[DFT-PBEsol] Cu-for-Sc substitution at the coincidence-type interphase boundary between (111)-oriented Al3Sc and (0001)-oriented Ti, solute coverage 1 atom per 0.87 nm², 1:4 coincidence cell, 0° rotation, Ti strained -1.6% and -1.6% (remark: not checked against measurements; an idealized interface, with no sites tried inside the Ti): lowest segregation energy, referenced to a substitutional site in bulk Al3Sc (negative values favour segregation) = -1.13 eV